Simulation summary

compound & space group & case & theory & remark & result \\
\hline
ordered Ta$_{0.25}$Nb$_{0.75}$B & Pm$\bar{3}$m & - & rev-vdW-DF2 & - & density of states within about 0.2 eV of the Fermi level 0.216 states/eV per atom \\
Sc$_3$VN$_4$ & P2/c & - & MACE-MPA-0 (machine-learned potential) & without LO-TO splitting & top optical phonon 617 cm-1 \\
Sc$_3$As$_2$Se & P$\bar{3}$m1 & +1% [11$\bar{2}$0] uniaxial strain & DFT-r2SCAN & - & computed band gap 0.0 eV \\
K$_5$PtCuO$_2$ & P4/mmm & at the lattice parameters of K$_5$PtAuO$_2$ & DFT-r2SCAN & - & bulk modulus 26 GPa \\